r2SCAN+rVV10 run on Ru(0001) with 8.9 F per nm² on its terrace, etch step *RuF4 + *F → RuF5(g) (the Ru is an adatom, and takes F from the terrace), 1.01 nm² cell (remark: not checked against measurements; the open-shell product is less sure) finished: max_(i<j) (Ej − Ei) along the reaction path, including desorption = 3.80 eV
RPBE//r2SCAN+rVV10 run on Ir(111) with 8.8 F per nm² on its terrace, etch step *IrF4 + *F → IrF5(g) (the Ir is an adatom, and takes F from the terrace), 1.02 nm² cell (remark: not checked against measurements; its electronic state is in doubt; the open-shell product is less sure) finished: max_(i<j) (Ej − Ei) along the reaction path, including desorption = 1.42 eV